DFT results

1. A-type La2O3, Al_La-V_O complex, charge +1, spin 1/2, on the O site with 6 La at a mean 2.73 Å, about Cs symmetry, nucleus: La with 6 O at 2.34 to 2.77 Å, 3.89 Å from the atom with the most spin, mean of 2 alike: DD-PBE0 on HSE06 geometries net spin on the atom (in its Voronoi cell) 0.150 electrons